First-principles data

At the MS-PBEl level, Pb at the Bi position (PbBi) in intermetallic Bi2Pd [#205] (1/16 substitution) (remark: doubtful: it includes the strain energy of another functional's geometry) shows a substitution energy E_sub of 0.21 eV. At the N12 level, Se substituting for S (4-fold site) in Nb6SnS8 [P-3] (1 in 24) (remark: doubtful: it includes the strain energy of another functional's geometry) shows a substitution energy E_sub of 0.42 eV. According to DFT (PBEsol), Cd at the Ge position (CdGe) in wurtzite-derived magnesium germanium nitride (1/8 substitution) has a substitution energy E_sub of 5.55 eV. According to HSE06 hybrid DFT, Pd at the Al position (PdAl) (site 3 of 3) in intermetallic WAl5 [#182] (1/30 substitution) (remark: doubtful: it includes the strain energy of another functional's geometry) has a substitution energy E_sub of -0.98 eV.